DFT results

With PBEsol+D3(BJ), we obtain for a neutral P interstitial in wurtzite BP in P63mc (36-atom cell, B-rich) (remark: doubtful: it includes the strain energy of another functional's geometry) a formation energy of 7.8 eV.

Calculations on a neutral vacancy on the Ir sublattice (V(Ir)) in tetragonal SrMgIrGe₂ (strontium magnesium iridium germanide) in No. 119 (25-atom cell, chemical potentials of the pure elements) with r²SCAN+SOC (remark: doubtful: it includes the strain energy of another functional's geometry) yield a formation energy of 0.9 eV.

Calculations on a neutral H interstitial (Hᵢ) in cubic PdCu₄In intermetallic in No. 216 (24-atom cell, chemical potentials of the pure elements) with r²SCAN yield a formation energy of 0.4 eV.

With r²SCAN, we obtain for a neutral Ni-on-Zr antisite in Zr3Ni4Si2 in P31m (27-atom cell, from the pure elements) a formation energy of 2.2 eV.